DFT results

crystal & system & method & remark & transition-state destabilisation relative to the clean surface, both energies referenced to the gas (positive = less stable) [eV] \\
\hline
Si$_{2}$H$_{6}$* → SiH$_{3}$SiH$_{2}$* + H* on the Si-terminated NbSi$_{2}$(10$\bar{1}$2) surface with 7.8 CH$_{3}$/nm² preadsorbed & cell cross-section 1.53 nm^2 & rev-vdW-DF2 & this method missed its lab check on clean surfaces' barriers; the surface itself rearranges; the layer rearranges into a higher form than its reference, and a lower one may exist; may include a further rebuilding of the surface; only an estimate, as no saddle converged; it binds differently on the clean surface & 0.88 \\
the reaction IrCl(CO)3* → Ir(CO)3* + Cl* on Ir(111) precovered with 15.5 Zn per nm² & 1.03 nm² cell & rev-vdW-DF2 & this method missed its lab check on clean surfaces' barriers; DFT didn't follow the whole path; it binds differently on the clean surface & 1.99 \\